A Pt_{Ga} center in beta-Ga₂O₃ (charge 0, spin 1/2, on the Ga site with 6 O at a mean 2.00 Å, about C1 symmetry, nucleus: Ga with 6 O at 1.89 to 2.11 Å, 3.1 Å from the atom with the most spin) was studied in HSE06 hybrid DFT, where its ⁶⁹Ga nuclear quadrupole coupling eQV_zz/h equals -11.5 MHz, its EFG asymmetry (V_xx − V_yy)/V_zz equals 0.51, its atomic spin population (Voronoi partitioning) equals 0.000 electrons and its spin-up minus spin-down s occupation in the atom's PAW sphere equals -0.001 electrons. The Zn_{Ga}–Li_{Ga} complex in GaN (charge -1, spin 1, about Cs symmetry, nucleus: Ga with 4 N at 1.92 to 1.95 Å, 1.95 Å from the atom with the most spin) was studied in HSE06 hybrid DFT, where its ⁶⁹Ga nuclear quadrupole coupling eQV_zz/h equals 13.5 MHz, its EFG asymmetry (V_xx − V_yy)/V_zz equals 0.55, its atomic spin population (Voronoi partitioning) equals -0.004 electrons, its spin-up minus spin-down s occupation in the atom's PAW sphere equals -0.005 electrons, its local p-channel spin population (PAW-sphere projection) equals -0.011 electrons and its d contribution to the site's PAW-sphere spin magnetisation equals 0.010 electrons.